Simulation summary

## VTaTiSi6 (P2, monoclinic)
DFT-PBEsol results
formation energy per atom: -0.61 eV atom⁻¹

## Mo3NbS7Se (P3m1, trigonal)
rev-vdW-DF2 results
remark: doubtful: it includes the strain energy of another functional's geometry
formation energy per atom: -1.02 eV atom⁻¹

## Pt3NiSi4 (I4mm, tetragonal)
DFT-PBE results
formation energy per atom: -0.54 eV atom⁻¹

## PtRb2Ge2 (P-3m1, trigonal)
DFT (LDA) results
formation energy per atom: 0.01 eV atom⁻¹

## WTiCN (R3m, rhombohedral)
DFT-PBEsol results
formation energy per atom: -0.80 eV atom⁻¹

## GeSiCSn (P3m1, trigonal)
AM05 results
formation energy per atom: 0.40 eV atom⁻¹

## Al2CdSe2Te2 (Ama2, orthorhombic), C2 order with 50% unlike pairs
optB88-vdW results
remark: doubtful: it includes the strain energy of another functional's geometry
formation energy per atom: -0.62 eV atom⁻¹

## ZrAl2BaO6 (P4/mmm, tetragonal)
rSCAN results
remark: doubtful: it includes the strain energy of another functional's geometry
formation energy per atom: -3.23 eV atom⁻¹

## FeGa2Te4 (P-42m)
DFT-PBEsol results
remark: not the ground state
formation energy per atom: -0.11 eV atom⁻¹

## V3WSe6Te2 (P3m1, trigonal)
rev-vdW-DF2 results
formation energy per atom: -0.56 eV atom⁻¹

## Ga4Sb3P (P-43m, cubic)
MACE-MPA-0 (machine-learned potential) results
formation energy per atom: -0.20 eV atom⁻¹

## Al4AsPS3 (P-6m2, hexagonal)
PET-OMAD-S (machine-learned potential) results
formation energy per atom: -0.49 eV atom⁻¹

## Cd3HgS4 (Cm, monoclinic)
DFT-PBE results
formation energy per atom: -0.50 eV atom⁻¹

## PbCdSSe (Pmm2)
PET-OMAD-S (machine-learned potential) results
formation energy per atom: -0.45 eV atom⁻¹

## Pb2BiNbO6 (Pmm2)
PW91 results
remark: doubtful: it includes the strain energy of another functional's geometry
formation energy per atom: -1.64 eV atom⁻¹

## Y2SbTe2S (P-3m1, trigonal)
SevenNet-0 (machine-learned potential) results
remark: doubtful: it relaxed to a cell whose proportions differ from the given one's by over 8%
formation energy per atom: -1.16 eV atom⁻¹